Simulation summary

With r2SCAN meta-GGA, we obtain for Mo3Co2AsN [Fd-3m, No. 227] a volume of 12.1 Å³ per atom.

Calculations on BaSrPt [R-3m] with vdW-DF-cx yield a formation energy of -0.61 eV per atom.

Calculations on Tl incorporated on the Cd sublattice (TlCd) in Bi2Cd3I12 [P-31m, No. 162] with the study of a defect (r2SCAN+rVV10, against HSE06's band edges, with one trapped carrier's self-interaction removed) yield a defect's formation energy in mid-gap, under the growth that favours it of 0.88 eV.

With r2SCAN meta-GGA, we obtain for Sc6Zr2C7 [Fm-3m, No. 225] a density of 4.27 g/cm³, an energy above competing phases of 107 meV/atom, a cohesive energy of 6.54 eV/atom and a states at Fermi level of 0.30 per eV per atom.